Calculated properties

We ran PET-OMat-S+D3(BJ) (machine-learned potential) on orthorhombic Sb2Se3 (-3% biaxial (100) strain at constant perpendicular cell length) and found that its energy relative to the unstrained cell is 15.06 meV/atom and its mean in-plane stress, positive in tension is -3.357 GPa.

When trigonal InGaN2 [No. 156] (-3% uniaxial deformation along [0001], cell otherwise fixed) is calculated with GFN1-xTB (tight binding), the energy relative to the unstrained cell is 7.218 meV/atom and the uniaxial stress, positive in tension is -5.214 GPa.

When tetragonal PtS (under +1.5% shear between [001] and [100]) is calculated with PBEsol, the energy relative to the unstrained cell is 0.360 meV/atom and the shear stress is 0.421 GPa.

When tetragonal Al4PAs2Sb [No. 121] (uniaxially strained by +3% along [100]) is calculated with PBEsol, the energy relative to the unstrained cell is 4.682 meV/atom and the uniaxial stress, positive in tension is 2.204 GPa.

When trigonal Al3NPAs [No. 156] (uniaxially strained by +2% along [1-100]) is calculated with PBEsol, the energy relative to the unstrained cell is 1.487 meV/atom and the uniaxial stress, positive in tension is 1.438 GPa.

When GaAlB2P4 [Amm2] (-3% biaxial strain in the (001) plane) is calculated with PBEsol, the energy relative to the unstrained cell is 20.29 meV/atom and the mean in-plane stress, positive in tension is -7.206 GPa.

We ran LDA on CuAu-ordered CuAlSe2 [No. 115] (uniaxially strained by +1.6% along [110]) and found that its energy relative to the unstrained cell is 0.617 meV/atom and its uniaxial stress, positive in tension is 0.607 GPa.

When rhombohedral Ga7P3As2Sb2 [No. 160] (under +2.4% shear between [11-20] and [0001]) is calculated with PET-OMat-S (machine-learned potential), the energy relative to the unstrained cell is 1.425 meV/atom and the shear stress is 0.780 GPa.

When cubic Fr2AgAsCl6 [No. 225] (+1.2% biaxial strain parallel to (001)) is calculated with PET-MAD-S 1.6+D3(BJ) (machine-learned potential), the energy relative to the unstrained cell is 1.555 meV/atom and the mean in-plane stress, positive in tension is 0.756 GPa.

When monoclinic Sr5MgO6 [No. 12] (+3% biaxial strain parallel to (100)) is calculated with PBEsol (remark: doubtful: two programs disagree under PBEsol), the energy relative to the unstrained cell is 16.05 meV/atom.

We ran MACE-MPA-0 (machine-learned potential) on tetragonal La2TiNbGe2 [No. 115] (+2% biaxial strain parallel to (001)) and found that its energy relative to the unstrained cell is 6.485 meV/atom and its mean in-plane stress, positive in tension is 2.188 GPa.

When chalcopyrite CuInS2 [I-42d] (+1.5% biaxial strain in the (001) plane) is calculated with r2SCAN, the energy relative to the unstrained cell is 2.114 meV/atom and the mean in-plane stress, positive in tension is 1.053 GPa.

When rhombohedral Mg2Hg2Se3Te [No. 160] (+2% biaxial strain parallel to (11-20)) is calculated with MACE-MPA-0 (machine-learned potential), the energy relative to the unstrained cell is 5.056 meV/atom and the mean in-plane stress, positive in tension is 1.303 GPa.

We ran PBEsol on trigonal SrMg2N2 [No. 164] (-1% biaxial strain parallel to (0001)) and found that its energy relative to the unstrained cell is 2.045 meV/atom and its mean in-plane stress, positive in tension is -2.267 GPa.

When hexagonal WMo3S8 [No. 187] (under +3.38% shear between [1-100] and [0001]) is calculated with GFN1-xTB (tight binding) (remark: doubtful: it relaxed to a cell whose proportions differ from the given one's by over 8%), the energy relative to the unstrained cell is 0.463 meV/atom and the shear stress is 0.234 GPa.

When wurtzite InP [No. 186] (-1.6% biaxial strain parallel to (11-20)) is calculated with PBEsol, the energy relative to the unstrained cell is 5.322 meV/atom and the mean in-plane stress, positive in tension is -2.002 GPa.

When gamma′-GaSe (-4.5% biaxial strain parallel to (0001)) is calculated with PBEsol+D3, the energy relative to the unstrained cell is 38.94 meV/atom and the mean in-plane stress, positive in tension is -6.201 GPa.

When tetragonal MgZr2Rh [No. 99] (uniaxially strained by +0.5% along [110]) is calculated with PET-OMAD-S (machine-learned potential), the energy relative to the unstrained cell is 0.288 meV/atom and the uniaxial stress, positive in tension is 0.752 GPa.

We ran PET-MAD-S 1.6+D3(BJ) (machine-learned potential) on triclinic Li2CaMgBr4Cl2 [No. 1] (uniaxially strained by -2% along [010]) and found that its energy relative to the unstrained cell is 1.149 meV/atom and its uniaxial stress, positive in tension is -0.773 GPa.

When tetragonal MgZn2O3 [No. 119] (+2% biaxial strain parallel to (001)) is calculated with PBEsol+U, the energy relative to the unstrained cell is 2.691 meV/atom and the mean in-plane stress, positive in tension is 1.887 GPa.

We ran r2SCAN+D3(BJ)-ATM on CaMg2CdO4 [Cmmm] (+1.5% biaxial strain in the (001) plane) and found that its energy relative to the unstrained cell is 4.646 meV/atom and its mean in-plane stress, positive in tension is 4.216 GPa.

When trigonal ZrPtSSe3 [No. 156] (+0.75% biaxial strain parallel to (0001)) is calculated with SCAN+rVV10, the energy relative to the unstrained cell is 1.320 meV/atom and the mean in-plane stress, positive in tension is 1.271 GPa.

We ran r2SCAN on monoclinic Li3Tl2Br5 [No. 12] (+1% biaxial (001) strain at constant perpendicular cell length) and found that its energy relative to the unstrained cell is 0.830 meV/atom and its mean in-plane stress, positive in tension is 0.469 GPa.

We ran PBEsol on MnP-type PdSi [Pnma] (-1.2% biaxial strain in the (100) plane) (remark: doubtful) and found that its energy relative to the unstrained cell is 3.656 meV/atom.